Computed values

Calculations on Sc2InN3 [Immm] with DFT-LDA yield an electron effective mass m* of 0.40 mₑ.
With PBE+D3(BJ), we obtain for NaHP2O6 [R32] an electron effective mass m* of 0.29 mₑ.
With GGA-PBE, we obtain for hexagonal GeC [P63/mmc, hexagonal] an electron effective mass m* of 0.12 mₑ.
With r²SCAN, we obtain for trigonal ordered In0.375Ga0.625N [P3m1, trigonal] an electron effective mass m* of 0.11 mₑ.